Calculated properties

With r2SCAN meta-GGA, we obtain for tetragonal NaLaTa$_2$O$_7$ (sodium lanthanum tantalum oxide) [I$\bar{4}$m2, no. 119] a bulk modulus B of 92 GPa. Calculations on monoclinic LiSnF$_5$ (lithium tin fluoride) [C2/c, no. 15] with r2SCAN meta-GGA yield a bulk modulus B of 20 GPa. Calculations on triclinic NiAsO$_3$ [P1, no. 1] with r2SCAN+U yield a bulk modulus B of 99 GPa. With r2SCAN meta-GGA, we obtain for orthorhombic Sr$_3$Fe$_2$O$_7$ (strontium iron oxide) [Cmcm, no. 63] a bulk modulus B of 138 GPa. Calculations on orthorhombic Sr$_2$CaF$_6$ (strontium calcium fluoride) [Immm, no. 71] with r2SCAN meta-GGA yield a bulk modulus B of 79 GPa. With r2SCAN meta-GGA, we obtain for rhombohedral Sr$_3$BiO$_6$ (strontium bismuth oxide) [R$\bar{3}$, no. 148] a bulk modulus B of 84 GPa. With r2SCAN+rVV10, we obtain for tetragonal La-Pd-Ga compound LaPdGa$_3$ [I$\bar{4}$m2, no. 119] a bulk modulus B of 97 GPa. Calculations on Ba2MgF6 [I4/mmm] with r2SCAN meta-GGA yield a bulk modulus B of 68 GPa. With r2SCAN+rVV10, we obtain for trigonal KAg$_2$Cl$_3$ (potassium silver chloride) [P$\bar{3}$m1, no. 164] a bulk modulus B of 40 GPa. Calculations on B1 scandium arsenide with r2SCAN meta-GGA yield a bulk modulus B of 92 GPa. With r2SCAN meta-GGA, we obtain for tetragonal zinc selenate [I$\bar{4}$, no. 82] a bulk modulus B of 18 GPa. With r2SCAN+rVV10, we obtain for orthorhombic Cd$_3$Te$_2$S [Imm2, no. 44] a bulk modulus B of 48 GPa. With r2SCAN+rVV10, we obtain for monoclinic CaSbS$_2$Br [C2/m, no. 12] a bulk modulus B of 33 GPa. With r2SCAN+U, we obtain for monoclinic manganese(II) pyroarsenate [C2/m, no. 12] a bulk modulus B of 112 GPa. Calculations on Na3Sc(BO3)2 [P21/c] with r2SCAN meta-GGA yield a bulk modulus B of 81 GPa. Calculations on orthorhombic Y-Ir compound Y$_2$Ir [Pnma, no. 62] with r2SCAN meta-GGA yield a bulk modulus B of 75 GPa.